Crystal & Symmetry & Theory & E_form [eV per atom] \\
\hline
Pd₁₃Sb₂ & P-1, no. 2 & r²SCAN & -0.26 \\
Ba₆Sb₂AsN & P2₁/c, no. 14 & r²SCAN+rVV10 & -1.15 \\